trigonal S3 Se2 Te1 Zn6 (space group P3m1) was studied in SevenNet-l3i5+D3(BJ) (machine-learned potential) (remark: without LO-TO splitting), where its highest zone-center phonon frequency equals 315 cm⁻¹.

monoclinic As2 Ga3 In1 N2 (space group Pm) was studied in DFT-HSE06, where its computed band gap equals 0.0 eV.

Within MS0, rhombohedral Cl6 Pb1 Rh1 (space group R-3m) is found to have a density of states within about 0.2 eV of the Fermi level of 0.471 states/eV per atom.

tetragonal Hf2 Ir3 Sc1 (space group P4/mmm) was studied in TM, where its formation energy equals -0.9 eV per atom.

Within rVV10, GaCl2Br (space group C2/m) (at 6 GPa) is found to have a volume of 24 Å³ per atom.

rhombohedral Ge1 Si1 (space group R-3m) was studied in DFT-r2SCAN, where its volume equals 21 Å³ per atom.

Within r2SCAN+rVV10, Ta2VCrCo2 (space group C2/m) is found to have a volume of 13 Å³ per atom.

Within r2SCAN+D3(BJ), monoclinic In1 P1 S2 Se2 (space group C2) (remark: without LO-TO splitting) is found to have a highest zone-center phonon frequency of 544 cm⁻¹.

Within MS-PBEl, hexagonal Al3 Pd1 Si2 Y3 (space group P-62m) is found to have a formation energy of -0.8 eV per atom.

Within DD-RSH-CAM, anti-K2NiF4-type K₄OBr₂ is found to have a computed band gap of 4.2 eV.

Within MACE-MPA-0 (machine-learned potential), orthorhombic Mn2 Nb1 Ta3 (space group Fmm2) is found to have a formation energy of -0.1 eV per atom.

Within DFT-r2SCAN, TiAl3-type Pd3In (space group I4/mmm) (at 7.5 GPa) is found to have a volume of 15 Å³ per atom.

Ge4SSeTe2 (space group Pm) was studied in HLE17, where its computed band gap equals 1.2 eV.

Within DFT-HSE06, hexagonal Ag1 Li1 Se1 (space group P6₃/mmc) is found to have a formation energy of -0.7 eV per atom.

NbRuMo4 (space group Cmmm) was studied in DFT-PBEsol, where its bulk modulus equals 268 GPa.

SnPt2SSe5 (space group P3m1) was studied in r2SCAN+rVV10, where its formation energy equals -0.4 eV per atom.

Within DFT-r2SCAN, SrAg2PbGe (space group Imm2) (on the lattice of SrAg2GaGe) is found to have a mean distance to the nearest neighbour of 2.707 Å and a mean distance from the Pb site to its 4 nearest neighbours of 2.733 Å.

tetragonal In1 Rb2 Sr1 (space group P4/mmm) was studied in mBEEF, where its volume equals 58 Å³ per atom.

orthorhombic yttrium fluorosulfide (YSF) (space group Pnma) (-2% biaxial strain in the (001) plane) was studied in r2SCAN+D3(BJ), where its energy relative to the unstrained cell equals 6.257 meV/atom and its mean in-plane stress, positive in tension equals -2.591 GPa.

tetragonal Pd1 Ta1 (space group P4/nmm) (+1.6% uniaxial strain along [100]) was studied in HISS, where its density of states within about 0.2 eV of the Fermi level equals 0.334 states/eV per atom, its mean Fermi velocity equals 6.396 10⁵ m/s, its energy relative to the unstrained cell equals 2.121 meV/atom and its uniaxial stress, positive in tension equals 2.714 GPa.

Within DFT-HSE06, monoclinic Cu1 Pd1 Zn4 (space group C2/m) is found to have a density of states within about 0.2 eV of the Fermi level of 0.225 states/eV per atom.

Within r2SCAN+rVV10, monoclinic Mn1 S4 Sn1 (space group P2/m) (+1.5% shear strain between [010] and [001]) is found to have a lowest optical phonon at the zone centre (negative if imaginary) of 106.0 cm⁻¹.

KH2N (space group P21/m) was studied in optB88-vdW, where its formation energy equals -0.4 eV per atom. Experimentally, KH2N (P21/m) has a formation enthalpy of -128.9 kJ/mol (single crystal, 298 K).

Within DFT-PBEsol, orthorhombic Br4 In3 Tl1 (space group Cmmm) is found to have a formation energy of -0.7 eV per atom.